crystal  symmetry  method  result
YNiRhGe2  P4/nmm  r2SCAN  nearest-neighbour Ni–Ge distance 2.33 Å; nearest-neighbour Rh–Ge distance 2.46 Å; nearest-neighbour Y–Ge distance 3.12 Å
C$_9$H$_{16}$DyNaO$_9$  #2  r2SCAN+rVV10  nearest-neighbour H–O distance 1.02 Å; nearest-neighbour H–C distance 1.09 Å; nearest-neighbour C–O distance 1.25 Å; nearest-neighbour Dy–O distance 2.32 Å; nearest-neighbour Na–O distance 2.32 Å